Sc8In (I4/mmm) / PBEsol / computed band gap 0.00 eV